Simulation summary

a-InGaZnO₄ (low density, 5.24 g/cc), O atom (bonded to 2 In and 2 Ga; 2.88 Å from the defect) at an O vacancy (charge 0; the missing O was bonded to 2 In and 2 Zn; nearest metals In at 1.5 Å, Zn at 2.3 Å, In at 2.3 Å, Zn at 3.3 Å and Ga at 3.4 Å); r2SCAN (remark: not checked against measurements; a learned potential made the glass; with the core hole its sign may differ); O 1s XPS binding energy shift (initial-state approximation) referenced to the mean of all O sites in the defect-free film 0.49 eV; initial-state oxygen 1s core-electron binding energy minus that of the same atom without the defect -0.07 eV
amorphous multicomponent oxide with In, Ga and Zn cations in a mole ratio of 4:1:1, O atom (bonded to 3 In and 1 Zn; 3.84 Å from the defect) at interstitial H (charge -1; as H on metal; nearest metals In at 1.8 Å, Zn at 2.1 Å, In at 2.6 Å, Zn at 2.8 Å and In at 3.0 Å); r2SCAN (remark: not checked against measurements; a learned potential made the glass; usually not the lowest form at this charge; without the cell's charged background, about 0.2 eV higher per unit of positive charge; with the core hole its sign may differ); O 1s XPS binding energy shift (initial-state approximation) referenced to the mean of all O sites in the defect-free film 0.07 eV; initial-state oxygen 1s core-electron binding energy minus that of the same atom without the defect -0.04 eV